Calculated properties

orthorhombic CsPbBr3 (space group Amm2, orthorhombic)
functional: PBEsol
density: 4.905 g/cm³
mean distance to the nearest neighbour: 3.107 Å
lattice constant a: 5.976 Å
lattice constant b: 11.46 Å
lattice constant c: 11.46 Å
shortest distance from Pb to another atom: 2.963 Å
lab value: CsPbBr3 (orthorhombic, Pnma): density = 4.87 g/cm³ (300 K)

orthorhombic ordered Mg0.5Cd0.5Se (space group Amm2, orthorhombic), -0.5% (100) biaxial strain
functional: WC
calculated band gap: 1.29 eV

tetragonal Rb3RhO4 (space group I4/mmm, tetragonal), uniaxial strain ∥ [100]: -1%
functional: HSE06
magnetic moment: 0.25 μB/atom

tetragonal BeCu2SiTe4 (space group I-42m, tetragonal)
functional: MACE-MPA-0 (machine-learned potential)
volume: 25.8 Å³/atom

TaNb2Co2Al7 (space group Cm), +0.75% uniaxial strain along [010]
functional: rMS-RPBEl
calculated band gap: 0.00 eV

GaBAs2 (space group P-4m2)
functional: M05-2X
calculated smallest direct gap: 3.512 eV

hexagonal AlPO4 (space group P6422, hexagonal), -1% (0001) biaxial strain
functional: r2SCAN
energy relative to the unstrained cell: 1.205 meV/atom
mean in-plane stress, positive in tension: -1.231 GPa

tetragonal Hf5Sb4 (space group I4/m, tetragonal)
functional: BEEF-vdW
volume: 25.0 Å³/atom

rhombohedral BaTiO3 (space group R3m)
functional: r2SCAN
formation energy: -3.46 eV/atom
lab value: BaTiO3 (P4mm): formation enthalpy = -1647 kJ/mol, or -3.414 eV/atom (298 K)

tetragonal TiCoIrAl (space group P4222, tetragonal)
functional: PBEsol+SOC
density of states within about 0.4 eV of the Fermi level: 0.578 states/eV per atom
largest spin moment on one atom: 0.936 μB
largest orbital moment on one atom, in size: 0.018 μB

hexagonal YAu3B2 (space group P6/mmm, hexagonal)
functional: r2SCAN
density of states within about 0.2 eV of the Fermi level: 0.517 states/eV per atom
shear modulus (Hill average): 47.34 GPa
Young's modulus (Hill average): 129.1 GPa
elastic constant C11: 205.8 GPa
elastic constant C12: 126.1 GPa
elastic constant C13: 133.5 GPa

orthorhombic PtCo3Si8 (space group Cmmm, orthorhombic)
functional: SevenNet-0 (machine-learned potential)
formation energy: -0.47 eV/atom

rhombohedral Hf5In2N3 (space group R-3m, rhombohedral)
functional: N12
volume: 15.2 Å³/atom

tetragonal RuNi5Cu4 (space group P4/mmm, tetragonal)
functional: r2SCAN
density of states within about 0.2 eV of the Fermi level: 1.165 states/eV per atom

Mg2SiTe4 (space group I-42m)
functional: optPBE-vdW
formation energy: -0.52 eV/atom

monoclinic Li2CdSiS2Te2 (space group C2, monoclinic)
functional: PET-OMat-S (machine-learned potential)
shear modulus (Hill average): 15.79 GPa
Young's modulus (Hill average): 41.11 GPa
Poisson's ratio (Hill average): 0.302
longitudinal speed of sound in a polycrystal: 3.796 km/s
transverse speed of sound in a polycrystal: 2.022 km/s
elastic Debye temperature: 228.6 K